Calculated properties

According to PBE, In4GaP4As (space group Cm) (+2% biaxial strain in the (001) plane, other dimensions held) (remark: doubtful: the gap is so narrow that the bands may be inverted) has an electron effective mass of 0.03 m₀.
At the RPBE+D3 level, gallium phosphide (+2.4% biaxial strain in the (001) plane) shows an electron effective mass of 0.10 m₀. In experiments on unstrained GaP (F-43m), the electron mass is 0.35 m_e (298 K).